We ran PBEsol at r2SCAN's lattice on the Si-S pair (Si_C–S_C) in 4H-carborundum (4H polytype, 0 charge state, C1 symmetry) and found that its average Si–Si bond length over 4 bonds to the defect Si is 2.153 Å.